Computed values

Ag1 Ca2 Cu1 F2 S2 in P4̄m2; GGA-PBEsol; atomic volume: 15.7 Å³/atom
Al5 Cu3 Ni1 Rh1 in P4mm, -1% biaxial strain in the (100) plane; HSEsol; atomic volume: 12.5 Å³/atom
Ce2S2Te in I4/mmm; GGA-PBEsol; atomic volume: 26.5 Å³/atom
Hg3 Se4 Zn1 in Amm2, +1.5% biaxial strain in the (100) plane; PET-MAD-S 1.6 (machine-learned potential); atomic volume: 28.3 Å³/atom